| formula | space group | case | theory | remark | result |
|---|---|---|---|---|---|
| TiMoSe4 | P-6m2, No. 187 | - | PBE+rVV10L | doubtful | DOS near E_F (about ±0.2 eV) 0.236 states/eV per atom |
| Sn2Ga2O5 | P-3m1, No. 164 | at the lattice parameters of Ge2Ga2O5 | rev-vdW-DF2 | doubtful | DOS near E_F (about ±0.2 eV) 0.130 states/eV per atom |
| FeNiTe2 | P-3m1, No. 164 | (11-20) plane strained biaxially by -3.6%, remaining dimensions unchanged | DFT-PBE | - | DOS near E_F (about ±0.2 eV) 0.820 states/eV per atom; Fermi velocity averaged over the Fermi surface 3.402 10⁵ m/s; strain energy 40.13 meV atom⁻¹; mean in-plane stress (negative in compression) -10.65 GPa |
| TaWNi6 | P-6m2, No. 187 | - | DFT-PBEsol | - | DOS near E_F (about ±0.2 eV) 0.622 states/eV per atom |
| AgSn2 | P6/mmm, No. 191 | at a pressure of 2 GPa | DFT-r2SCAN | - | DOS near E_F (about ±0.2 eV) 0.352 states/eV per atom |
| Be2RuPt | P4/mmm, No. 123 | [100]–[001] shear strain: +1.2% | DFT-PBEsol | - | DOS near E_F (about ±0.2 eV) 0.594 states/eV per atom; Fermi velocity averaged over the Fermi surface 4.950 10⁵ m/s; strain energy 0.539 meV atom⁻¹; shearing stress (τ) 1.340 GPa |
| W6PtAl | Pm-3, No. 200 | - | DFT-r2SCAN | - | DOS near E_F (about ±0.2 eV) 0.396 states/eV per atom |
| NbPCl | R3m, No. 160 | - | PBE+D3(BJ) | - | DOS near E_F (about ±0.2 eV) 0.829 states/eV per atom; Fermi velocity averaged over the Fermi surface 2.715 10⁵ m/s |